First-principles data

α-cristobalite SiO2(101) with a single-silanol surface concentration of 4.9 × 10¹⁴ cm⁻², reaction O-Ti(OEt)3* + H2O → O-Ti(OH)(OEt)2* + EtOH (co-reactant's ligand exchange; following O-H* + Ti(OEt)4 → O-Ti(OEt)3* + EtOH; the grafted Ti is bonded to one O of the surface), calculated in a cell of 1.63 square nanometers | transition-state theory on HSE06-D3(BJ)//r2SCAN+rVV10 (remark: r2SCAN+rVV10 missed its lab check on barriers; the products lie above the transition state) | log10 of the rate of crossing the barrier in s⁻¹ (from the gas at 1 Torr, per free site, 200 °C): 4.6 | log10 of the rate of crossing the barrier in s⁻¹ (from the gas at 1 Torr, per free site, 300 °C): 4.1 | log10 of the rate of crossing the barrier in s⁻¹ (from the gas at 1 Torr, per free site, 400 °C): 3.7 | log10 of the rate constant of crossing the barrier in s⁻¹ (from the adsorbed state, 100 °C): 8.5 | log10 of the rate constant of crossing the barrier in s⁻¹ (from the adsorbed state, 200 °C): 9.3 | log10 of the rate constant of crossing the barrier in s⁻¹ (from the adsorbed state, 300 °C): 9.9